{"formula": "Sn₃Pt₂S₁₀", "sg": "C2/m", "case": "2D sheet, layer count 2", "xc": "SevenNet-0+D3(BJ) (machine-learned potential)", "energy of cleavage [J m⁻²]": 0.34}
{"formula": "KSnFBr₂", "sg": "P2₁/m", "case": "2D sheet, 1 ML", "xc": "rVV10", "energy of cleavage [J m⁻²]": 0.30}
{"formula": "Hf₂TiSe₆", "sg": "P-31m", "case": "2D sheet, layer count 4", "xc": "HSE06+D3", "energy of cleavage [J m⁻²]": 0.27}
{"formula": "Hf₂VSe₃Te₃", "sg": "Cm", "case": "2D sheet, layer count 2", "xc": "rVV10", "energy of cleavage [J m⁻²]": 0.42}
{"formula": "CrSeI", "sg": "P2₁/m", "case": "2D sheet, layer count 2", "xc": "r2SCAN+rVV10", "energy of cleavage [J m⁻²]": 0.25}
{"formula": "W₂ReS₃Se₃", "sg": "Cm", "case": "2D sheet, 1 ML", "xc": "r2SCAN+D3(BJ)", "energy of cleavage [J m⁻²]": 0.47}
{"formula": "SnTeS₄", "sg": "P2/m", "case": "2D sheet, layer count 4", "xc": "r2SCAN+D3(BJ)", "energy of cleavage [J m⁻²]": 0.31}
{"formula": "Li2TeCl6", "sg": "P-31m", "case": "sheet, 2 layers", "xc": "SevenNet-0+D3(BJ) (machine-learned potential)", "energy of cleavage [J m⁻²]": 0.18}
{"formula": "ilmenite-type SnTiO₃", "sg": "R-3", "case": "2D sheet, 1 ML", "xc": "optPBE-vdW", "energy of cleavage [J m⁻²]": 0.21}
{"formula": "InSbGeTe₄", "sg": "R3m", "case": "2D sheet, 1 ML", "xc": "r2SCAN+rVV10", "energy of cleavage [J m⁻²]": 0.33}
{"formula": "HfSn₂PtSe₈", "sg": "Cm", "case": "2D sheet, 1 ML", "xc": "r2SCAN+D3(BJ)", "energy of cleavage [J m⁻²]": 0.32}
{"formula": "As₃Se₄", "sg": "R-3m", "case": "2D sheet, layer count 2", "xc": "r2SCAN+D3(BJ)", "remark": "doubtful", "energy of cleavage [J m⁻²]": 0.35}
{"formula": "ZrSnSe₄", "sg": "Pmn2₁", "case": "2D sheet, 1 ML", "xc": "r2SCAN+D3(BJ)", "energy of cleavage [J m⁻²]": 0.31}
{"formula": "α-SnO", "sg": "P4/nmm", "case": "sheet, 2 layers", "xc": "r2SCAN+D3(BJ)", "energy of cleavage [J m⁻²]": 0.49}
{"formula": "HfVSnS₆", "sg": "Cm", "case": "2D sheet, layer count 2", "xc": "PET-OMat-S+D3(BJ) (machine-learned potential)", "energy of cleavage [J m⁻²]": 0.42}
{"formula": "titanium diselenide (TiSe₂)", "sg": "R-3m", "case": "2D sheet, layer count 3", "xc": "r2SCAN+D3(BJ)", "energy of cleavage [J m⁻²]": 0.40}